binary-encounter-Bethe (BEB) theory on G0W0 levels//ωB97X-D3(BJ) run on gaseous BBr2(SH), name: dibromo(sulfanyl)borane (remark: not checked against measurements) finished: k_iz (Maxwellian, T_e = 2 eV) = 4e-16 m³/s, k_iz (Maxwellian, T_e = 3 eV) = 3.4e-15 m³/s, k_iz (Maxwellian, T_e = 5 eV) = 2.2e-14 m³/s, k_iz (Maxwellian, T_e = 10 eV) = 1.1e-13 m³/s